compound & space group & case & theory & atomic volume [Å³ per atom] \\
\hline
Rb2TeSeS4 & P1, triclinic & +1.2% uniaxial strain along [001] & PBEsol & 30.5 \\
PdNiCu3 & C2/c, monoclinic & - & PBEsol & 11.8 \\